[DFT (PBEsol)] LaAu4Pd in F-43m: Drude plasma energy (mean over directions) = 4.331 eV, resistivity times mean free path, ρλ (mean over directions) = 13.57 10⁻¹⁶ Ω m², Poisson's ratio (Hill average) = 0.360, longitudinal speed of sound in a polycrystal = 3.623 km/s, transverse speed of sound in a polycrystal = 1.693 km/s, elastic Debye temperature = 211.4 K
[HSE06 hybrid DFT] CuAg in I4_1/amd, no. 141: elastic constant C13 = 91.83 GPa, elastic constant C33 = 131.1 GPa, elastic constant C44 = 44.90 GPa, Poisson's ratio (Hill average) = 0.393
[r2SCAN meta-GGA] Cu2ZnSnS4 in I-4, no. 82, uniaxial strain ∥ [001]: -4.5%: theoretical smallest direct gap = 0.433 eV
[DFT (PBEsol)] Ca3Al2Te6 in R3, no. 146, biaxially strained by -3% in the (0001) plane, cell otherwise fixed: energy relative to the unstrained cell = 11.98 meV/atom, mean in-plane stress, positive in tension = -1.879 GPa